Crystal; Symmetry; Case; Theory; Remark; Smallest-magnitude principal value of the ²⁹Si hyperfine tensor [MHz]; Intermediate-magnitude principal value of the ²⁹Si hyperfine tensor [MHz]; ²⁹Si principal hyperfine coupling constant of largest magnitude [MHz]
4H-silicon carbide; -; substitutional silver on the silicon site (Ag_Si), 4H polytype, charge 0, spin 3/2, on the hexagonal site of Si, about C3v symmetry, nucleus: Si with 4 C at 1.84 to 1.89 Å, 3.11 Å from the atom with the most spin, mean of 6 alike; HSE; the isotropic part lacks core polarization; 5.59; 6.30; 6.40
alpha-quartz silicon dioxide; P3221; pair made of substitutional tin on the silicon site and a sodium interstitial (Sn_Si–Na_i), charge 0, spin 1/2, about C1 symmetry, nucleus: Si with 4 O at 1.60 to 1.63 Å, 3.11 Å from the atom with the most spin; HSE; the isotropic part lacks core polarization; 7.02; 8.23; 8.94
beta-silicon nitride; P63/m; pair made of substitutional boron on the silicon site and substitutional magnesium on the silicon site (B_Si–Mg_Si), charge 0, spin 1/2, about C1 symmetry, nucleus: Si with 4 N at 1.63 to 2.03 Å, 2.74 Å from the atom with the most spin; HSE; the isotropic part lacks core polarization; -14.1; -14.9; -28.4